Computed values

## NbVIr$_{6}$ (P-6m2, #187)
r²SCAN+SOC results
electronic density of states near the Fermi level (within about 0.4 eV): 0.436 states/eV per atom
ΔH$_{mix}$ relative to VIr$_{3}$ (P63/mmc) and NbIr$_{3}$ (P63/mmc): 20.66 meV/atom

## Sr$_{2}$Pd$_{3}$AuGa$_{4}$ (P-4m2, #115), aluminum dopant on a gallium site (site 1 of 3), 1 in 16
r²SCAN+SOC results
electronic density of states near the Fermi level (within about 0.4 eV): 0.482 states/eV per atom